| compound | symmetry | case | functional | remark | result | experiment |
|---|---|---|---|---|---|---|
| LaNiHgSi | Cmmm, no. 65 | - | PW91 | - | N(E) within ~0.2 eV of E_F 0.680 states/eV per atom | - |
| ZrV5CN5 | P3m1, no. 156 | (0001) biaxial strain, ε = +1% | revTPSS | - | N(E) within ~0.4 eV of E_F 0.447 states/eV per atom | - |
| GaSBr | Pmmn | - | LDA | - | bulk modulus B 31 GPa | - |
| WSSe | - | two-dimensional crystal, strained -1.6% along both in-plane axes | r2SCAN | doubtful | conduction band minimum below the vacuum level 3.97 eV | - |
| strontium carbide-II | - | - | PBEsol | - | calculated min. direct gap 2.327 eV | - |
| marcasite-type ruthenium diantimonide | Pnnm, no. 58 | (001) biaxial strain, ε = +2% | TPSS | - | ΔE vs. the undeformed cell 16.28 meV/atom; average in-plane stress (tensile positive) 5.933 GPa | - |
| wurtzite zinc sulphide | P63mc, no. 186 | uniaxial strain ∥ [0001]: +2.25%, transverse dimensions constant | PBEsol | - | average distance from each atom to its closest neighbor 2.334 Å; min. Zn–1NN distance 2.334 Å; distance from zinc to the furthest atom in its first coordination sphere 2.353 Å | - |
| ordered Hf0.75Zr0.25O2 | I-42m, no. 121 | - | r2SCAN+SOC | - | electron band mass 0.92 m_0 | - |
| molybdenum | - | - | PBEsol | - | elastic stiffness constant C44 107.2 GPa | C44 = 109.2 GPa (single crystal, 273 K) |
| nickel(II) oxide | P42/mmc, no. 131 | under uniaxial strain of -1% in the [100] direction | rigid-ion Morse (force field) | - | minimum optical phonon frequency ω_min at the Γ point (imaginary modes negative) 95.03 cm-1 | - |
| WVTe4 | - | two-dimensional crystal, same cell size and shape as WMoTe4 | PBEsol | - | average distance from each atom to its closest neighbor 2.670 Å; vertical height h between the lowest and highest atoms 3.661 Å; average nearest-neighbor distance at the 6-coordinate V site 2.669 Å | - |
| HfTaCSi | R3m, no. 160 | - | PET-MAD-S 1.6 (machine-learned potential) | - | elastic stiffness constant C44 91.19 GPa; Hill-averaged Poisson ratio 0.311; aggregate compressional wave velocity V_P 4.980 km/s; polycrystalline transverse sound velocity 2.609 km/s; Debye temperature from elastic constants 355.8 K | - |
| RbBiV2O7 | Pmc21, no. 26 | - | PBE+U | - | average volume per atom 13.9 Å³/atom | - |
| ordered Ga0.5Al0.5Sb | P3m1, no. 156 | - | LDA | - | VRH shear modulus G 30.59 GPa; VRH Young's modulus 77.55 GPa; elastic stiffness constant C11 100.9 GPa; elastic stiffness constant C12 37.49 GPa; elastic stiffness constant C13 26.55 GPa | - |
| In5GaN6 | P31m, no. 157 | under uniaxial strain of +2% in the [1-100] direction | GFN1-xTB (tight binding) | - | ΔE vs. the undeformed cell 1.850 meV/atom; uniaxial stress σ (positive in tension) 1.821 GPa | - |
| CuAu-I Al0.5Ga0.5As | - | (110) biaxial strain, ε = -1.5% | PBE+D3 | - | average volume per atom 22.9 Å³/atom | - |